Computed values

Li2CoS2 (space group I212121) / GGA-PBEsol / formation energy per atom: -0.81 eV per atom
ZrNb2B4 (space group Immm, orthorhombic) / GGA-PBE / formation energy per atom: -0.87 eV per atom
TlAgCdSe2 (space group P2_1/m, monoclinic) / r2SCAN+rVV10 / formation energy per atom: -0.44 eV per atom
ThCI (space group C2/m) / r²SCAN / formation energy per atom: -1.03 eV per atom